Calculated properties

C6H4BrCu2N5 (Cc, monoclinic) by r2SCAN+rVV10 -> bulk modulus divided by modulus of rigidity 1.90, longitudinal wave velocity 4.50 km/s, speed of sound (transverse waves) 2.50 km/s, average acoustic velocity 2.79 km/s, TD 371 K, lower limit of lattice thermal conductivity 1.1 W m⁻¹ K⁻¹
La2NS (R-3m, rhombohedral) by r2SCAN meta-GGA (remark: metallic, and in good metals electrons carry most of the heat) -> bulk modulus divided by modulus of rigidity 2.00, longitudinal wave velocity 5.28 km/s, speed of sound (transverse waves) 2.89 km/s, average acoustic velocity 3.22 km/s, TD 343 K, lower limit of lattice thermal conductivity 0.79 W m⁻¹ K⁻¹